Calculated properties

| compound | system | functional | remark | initial-state zinc 1s core-electron binding energy minus its mean value in the film without defects [eV] | initial-state chemical shift of the Zn 1s XPS binding energy from the same atom's defect-free value [eV] |
|---|---|---|---|---|---|
| amorphous-phase InGaZnO4 | Zn atom (bonded to 4 O; to 5 O without the defect; 2.56 Å from the defect) at an O vacancy holding one H (charge -1; as H on metal; the missing O was bonded to 1 In and 3 Zn; nearest metals Zn at 1.7 Å, Zn at 1.9 Å, Zn at 2.6 Å, In at 3.1 Å and Ga at 3.3 Å) | r2SCAN meta-GGA | not checked against measurements; a learned potential made the glass; metals trap two of the electrons, and in HSE06 such forms are almost never as stable as charge +1; without the cell's charged background, about 0.2 eV higher per unit of positive charge; with the core hole its sign may differ | 0.34 | 0.36 |